Y₆In₂CO (Fm3̄m, #225) by AM05 -> density of states within about 0.4 eV of the Fermi level 0.409 states/eV per atom
Nb3B2 (P4/mbm) by vdW-DF3-opt2 -> density of states within about 0.4 eV of the Fermi level 0.330 states/eV per atom
Ni2AgIn (P-3m1), Sn substituting for In (6-fold site), 1 in 9 by PBEsol -> density of states within about 0.4 eV of the Fermi level 0.830 states/eV per atom
Nb5Fe (C2/m) by r²SCAN -> density of states within about 0.4 eV of the Fermi level 0.950 states/eV per atom, spin polarisation near the Fermi level -3.92 %, shear modulus (Hill average) 41.08 GPa, Young's modulus (Hill average) 113.9 GPa, largest spin moment on one atom 2.069 μB, Poisson's ratio (Hill average) 0.386
Mg2Ni3B (R-3m), Au substituting for Ni, 1 in 12 by MS-PBEl -> density of states within about 0.4 eV of the Fermi level 0.401 states/eV per atom
purple plague (AuAl2) (Fm-3m), Hg substituting for Al, 1 in 16 by r²SCAN -> density of states within about 0.4 eV of the Fermi level 0.288 states/eV per atom
Hf2Mn3Ga (R-3m) by HSE06 -> density of states within about 0.4 eV of the Fermi level 0.575 states/eV per atom
Zr₂RuPd (P4/mmm, #123) by HSE06 -> density of states within about 0.4 eV of the Fermi level 0.655 states/eV per atom
ZrPdTe₄ (P3̄m1, #164), neutral antisite Te on the Zr sublattice, 24-atom cell by rMGGAC -> density of states within about 0.4 eV of the Fermi level 0.355 states/eV per atom
Hf₂Ti₂N₃ (P1̄, #2), neutral N vacancy defect (next to 3 Hf and 3 Ti), 35-atom cell by HSE06 -> density of states within about 0.4 eV of the Fermi level 0.320 states/eV per atom
Pt₃Au (C2/m, #12) by r²SCAN -> density of states within about 0.4 eV of the Fermi level 1.113 states/eV per atom
Y3NiSn5 (P31m) by r²SCAN -> density of states within about 0.4 eV of the Fermi level 0.569 states/eV per atom
La₃Ti₂N₆ (I4/mmm, #139) by PBEsol -> density of states within about 0.4 eV of the Fermi level 0.323 states/eV per atom, shear modulus (Hill average) 76.89 GPa, Young's modulus (Hill average) 199.9 GPa, elastic constant C11 273.2 GPa, elastic constant C12 131.6 GPa, elastic constant C13 102.7 GPa
GeSiC (Cm, #8), neutral Si vacancy defect (next to 1 C), 36-atom cell by HSE06 -> density of states within about 0.4 eV of the Fermi level 0.134 states/eV per atom
La₂Pt₄Ga₃Si (C222, #21) by HSEsol -> density of states within about 0.4 eV of the Fermi level 0.408 states/eV per atom
RuPt (P4/nmm, #129), Ni incorporated on the Pt sublattice, 1 in 16 by PBEsol -> density of states within about 0.4 eV of the Fermi level 0.934 states/eV per atom
Ir7Pt (Fm-3m) by MS-B86bl -> density of states within about 0.4 eV of the Fermi level 1.061 states/eV per atom
Zr₆NO (R3̄, #148) by HSE06 -> density of states within about 0.4 eV of the Fermi level 0.453 states/eV per atom
Ti₂CrAg (P4/mmm, #123) by r²SCAN -> density of states within about 0.4 eV of the Fermi level 0.886 states/eV per atom
VMo₈ (I4/mmm, #139) by PBEsol -> density of states within about 0.4 eV of the Fermi level 0.628 states/eV per atom
Rh₃Ga₅ (P1̄, #2), Ge incorporated on the Ga sublattice (site 3 of 5), 1 in 20 by r²SCAN -> density of states within about 0.4 eV of the Fermi level 0.290 states/eV per atom
L12 Ni₃Si, Ti incorporated on the Ni sublattice, 1 in 24 by HSE06 -> density of states within about 0.4 eV of the Fermi level 0.333 states/eV per atom
HfMn₄In (F4̄3m, #216), neutral In vacancy defect, 24-atom cell by HSE06 -> density of states within about 0.4 eV of the Fermi level 0.385 states/eV per atom, spin polarisation near the Fermi level -11.98 %, largest spin moment on one atom 3.648 μB
Ti₃Pd₅ (P4/mmm, #123) by PBEsol -> density of states within about 0.4 eV of the Fermi level 0.767 states/eV per atom
Pd₃Te₄ (I4₁/amd, #141), Cu incorporated on the Pd sublattice (4-fold site), 1 in 12 by PBEsol -> density of states within about 0.4 eV of the Fermi level 0.549 states/eV per atom
HfTiV₈Si₆ (C2, #5) by GAM -> density of states within about 0.4 eV of the Fermi level 0.828 states/eV per atom
Ta₅Si₃N (P6₃/mcm, #193), neutral Si vacancy defect, 36-atom cell by HSE06 -> density of states within about 0.4 eV of the Fermi level 0.328 states/eV per atom
Zr₅C₄N (C2/m, #12), neutral Zr vacancy defect (site 1 of 3), 30-atom cell by SG4 -> density of states within about 0.4 eV of the Fermi level 0.334 states/eV per atom
MgYGe (I4/mmm), Sn substituting for Ge, 1 in 10 by HSE06 -> density of states within about 0.4 eV of the Fermi level 0.272 states/eV per atom
TiNi₂Te₃ (P2₁/m, #11) by HSE06 -> density of states within about 0.4 eV of the Fermi level 0.526 states/eV per atom
Pb2CdS2Se (I4/mmm), Ga substituting for Pb, 1 in 10 by r²SCAN -> density of states within about 0.4 eV of the Fermi level 0.160 states/eV per atom
Li2AlPt3Pd6 (C2/m) by PBEsol -> density of states within about 0.4 eV of the Fermi level 0.761 states/eV per atom, shear modulus (Hill average) 60.77 GPa, Young's modulus (Hill average) 163.7 GPa, highest zone-centre vibration of the computed cell 369.2 cm⁻¹, energy of mixing from LiPtPd2 and AlPtPd2 in the P4/mmm structure 4.172 meV/atom, Poisson's ratio (Hill average) 0.347